Calculated properties

1. Zn2Sr2Sb2O [P6_3/mmc], point defect In_Zn, 1 in 12: HSE (remark: doubtful: it includes the strain energy of another functional's geometry) energy of substitution 1.39 eV
2. Pd5YMg2 [I4/mmm], point defect Pb_Mg, 1 in 8: GGA-PBEsol energy of substitution 0.89 eV
3. ZnSc3N2 [P6_3/mmc], point defect Cd_Zn, 1 in 8: r2SCAN+SOC (remark: doubtful: it includes the strain energy of another functional's geometry) energy of substitution -0.11 eV
4. Pd2Ti [I4/mmm], point defect In_Pd, 1 in 18: HSE energy of substitution -0.12 eV
5. InGaAl4Sb6 [Pm], Tl substituting for In, 1 in 4: r2SCAN+rVV10 energy of substitution 0.75 eV
6. enargite Cu3AsS4, point defect Fe_Cu (site 1 of 2), 1 in 12: PET-OMat-S (machine-learned potential) energy of substitution 0.19 eV
7. SnZn5La2 [P2_1/m], point defect Ca_La (15-fold site), 1 in 8: r²SCAN energy of substitution 0.68 eV
8. GaCoCr4S8 [F-43m], point defect P_S (next to 1 Co and 3 Cr), 1 in 32: r²SCAN energy of substitution 0.70 eV
9. Th3P4-type La3Se4, point defect Br_Se, 1 in 16: OFR2 (remark: doubtful: it includes the strain energy of another functional's geometry) energy of substitution 0.79 eV
10. Al3ZnRu2 [P4/mmm], point defect Mg_Zn, 1 in 4: GGA-PBEsol energy of substitution 0.43 eV
11. SnAuZr6 [Pm-3], point defect Bi_Sn, 1 in 4: SevenNet-l3i5 (machine-learned potential) energy of substitution 0.65 eV
12. M'-lutetium tantalate [P2/c], point defect Cd_Lu, 1 in 4: PET-OMat-S+D3(BJ) (machine-learned potential) energy of substitution 8.51 eV
13. γ-molybdenum monocarbide, point defect In_Mo, 1 in 18: r²SCAN energy of substitution 5.18 eV
14. orthorhombic PtSi [Pnma], Sc substituting for Pt, 1 in 16: r²SCAN energy of substitution 0.55 eV
15. BiSr2RbO5 [Immm], point defect F_O (6-fold site), 1 in 20: WC (remark: doubtful: it includes the strain energy of another functional's geometry) energy of substitution -1.15 eV
16. Mo4Se5Te3 [P1], point defect P_Te (site 1 of 3), 1 in 6: r2SCAN+D3(BJ) energy of substitution 0.54 eV
17. Ni3AgY2Ge4 [C222], point defect Zn_Ge (site 2 of 3), 1 in 12: GGA-PBEsol energy of substitution 0.53 eV
18. NiRh2MgC [P4/mmm], point defect Ru_Rh, 1 in 12: PET-OMat-S (machine-learned potential) energy of substitution 0.61 eV
19. MoTiC [R3m], point defect N_C (site 2 of 2), 1 in 8: MS-PBEl (remark: doubtful: it includes the strain energy of another functional's geometry) energy of substitution -1.00 eV
20. Ti6N [C2/m], point defect Hf_Ti, 1 in 24: HSE (remark: doubtful: it includes the strain energy of another functional's geometry) energy of substitution 0.30 eV
21. InNi3 [P6_3/mmc], point defect Au_In, 1 in 6: r²SCAN (remark: doubtful) energy of substitution 0.87 eV
22. Z-phase CrNbN, point defect Ta_Nb, 1 in 8: r2SCAN-L energy of substitution 0.01 eV
23. Ga2FeRu4Mn [P4/mmm], point defect Si_Ga (site 1 of 2), 1 in 8: r²SCAN energy of substitution -1.05 eV
24. NbHf5N6 [R32], point defect Ti_Hf (site 2 of 2), 1 in 20: r²SCAN energy of substitution 0.31 eV
25. CdS (cadmium sulfide) [Cm], point defect As_S (site 4 of 6), 1 in 24: MACE-MPA-0 (machine-learned potential) energy of substitution 1.44 eV
26. Ni2TiSi3 [I4/mmm], point defect Zn_Ni (5-fold site), 1 in 16: r2SCAN+rVV10 (remark: doubtful: it includes the strain energy of another functional's geometry) energy of substitution 2.79 eV
27. tetragonal calcium chloride, point defect In_Ca, 1 in 8: rMS-RPBEl (remark: doubtful: it includes the strain energy of another functional's geometry) energy of substitution 5.14 eV
28. Sc3IrO6 [R-3], Y substituting for Sc, 1 in 12: r²SCAN energy of substitution 0.10 eV
29. Mo4SSe2Te5 [Cm], point defect N_Se (site 2 of 2), 1 in 4: LDA (remark: doubtful: it includes the strain energy of another functional's geometry) energy of substitution 0.78 eV
30. Y5Si3 [P6_3/mcm], point defect Ir_Si, 1 in 12: rev-vdW-DF2 (remark: doubtful: it includes the strain energy of another functional's geometry) energy of substitution 0.54 eV
31. Ni6SiSb [P4/mmm], point defect Sn_Si, 1 in 4: r2SCAN+SOC energy of substitution 1.30 eV
32. Sn2Ge3SSe4 [Cm], Sb substituting for Sn (next to 6 Se), 1 in 6: WC (remark: doubtful: it includes the strain energy of another functional's geometry) energy of substitution 0.91 eV